Within r2SCAN+U, Fe2V3P6O24Te in P1 is found to have an O 2p PDOS per atom integrated over occupied states of 5.0, a centroid of the occupied O 2p PDOS (E_VBM = 0) of -4.56 eV, a Te 5s PDOS per atom integrated over occupied states of 1.7, a centroid of the occupied Te 5s PDOS (E_VBM = 0) of -9.73 eV, a Te 5p PDOS per atom integrated over occupied states of 1.7 and a centroid of the occupied Te 5p PDOS (E_VBM = 0) of -7.28 eV.

Within r2SCAN+rVV10, FrCrP2S7 in C2, no. 5 is found to have a Néel temperature of 8.5 K, a TMF of 24 K, a paramagnetic Curie temperature θp of -31 K, a bandwidth of spin-wave excitations of 4.7 meV and a maximum spin-wave velocity of 3.4 km s⁻¹.

Within r2SCAN, Na2AgPdO4 in P2/m, no. 10 is found to have a me* of 4.60 m0.

Within r2SCAN+U, BaCu(PO4)Cl in P212121 is found to have a mean atomic volume of 16 Å^3/atom.

Within r2SCAN+rVV10, KAc2PaSe6 in R3, no. 146 is found to have an E_form of -1.9 eV atom⁻¹.

Within r2SCAN shifted to the HSE06 gap, AgHg2AlS4 in I-42m is found to have a RI (long-wavelength limit) of 2.53, a high-frequency dielectric constant ε∞ of 6.39, a real refractive index (589 nm) of 2.76, a zero-frequency electronic birefringence Δn(0) of 0.004, a birefringence Δn at 589 nm of 0.048 and an optical absorption edge at 1 μm⁻¹ (direct transitions only) of 1.66 eV.

Within r2SCAN+rVV10, C21H14O2Se in P1, no. 1 is found to have a convex hull distance ΔE_hull of 212 meV/atom, an E_coh per atom of 5.38 eV atom⁻¹ and a mass per unit volume of 1.61 g/cc.

Cu4Ag in P4/nmm, no. 129 was studied in r2SCAN, where its product of resistivity and electron mean free path along the least favourable axis equals 8.95 ×10⁻¹⁶ Ω m².

LaRh2As2 in C2/m, no. 12 was studied in r2SCAN, where its bulk modulus B0 equals 99 GPa.

Sc2BiAs in P63/mmc, no. 194 was studied in r2SCAN, where its NN Sc–As separation equals 2.76 Å and its NN Sc–Bi separation equals 2.99 Å.

Ti4Ir2Pt3 in C2/m, no. 12 was studied in r2SCAN, where its average volume of titanium atoms by Bader partitioning equals 9.3 Å³, its average volume of iridium atoms by Bader partitioning equals 20.0 Å³ and its average volume of platinum atoms by Bader partitioning equals 19.7 Å³.

Within r2SCAN+rVV10, Y6InAs2Se3 in C2/m, no. 12 is found to have a single-crystal elastic constant C46 of -12.4 GPa.